ordered In0.75Ga0.25As0.75Sb0.25 (Amm2), neutral gallium-on-indium antisite (next to 4 As), 32 atoms per supercell, pure elements as reference
functional: GGA-PBEsol
ΔEf: 0.0 eV